Calculated properties

* Sc12Ni5In (space group Immm): r²SCAN net magnetic moment μ 0.0 μB per atom
* (10-11)-oriented MnSiO3 surface (space group R-3): r²SCAN+U surface energy 0.9 J/m^2